Task: estimate the r²SCAN result for a Ga atom (neighbours O at 1.83, 1.87, 1.88 and 1.88 Å; nearest metal Ga at 2.92 Å; 4.43 Å from the defect) at an O vacancy (charge +1; the missing O was bonded to 2 In and 1 Zn; nearest metals In at 1.9 Å, In at 1.9 Å, Zn at 2.9 Å, Zn at 3.4 Å and Ga at 3.6 Å) in InGaZnO₄ in the amorphous phase (remark: not checked against measurements; a learned potential made the glass; this method's Ga and In couplings were 30 to 70% too small in two measured radicals; the isotropic part lacks core polarization; this form is never the stable one in HSE06).
Answer: ⁶⁹Ga Fermi-contact hyperfine constant 23.2 MHz, principal value of A(⁶⁹Ga) with the smallest magnitude 20.4 MHz, intermediate-magnitude ⁶⁹Ga A-tensor principal component 21.0 MHz and ⁶⁹Ga hyperfine coupling A_zz (largest-magnitude principal value) 28.3 MHz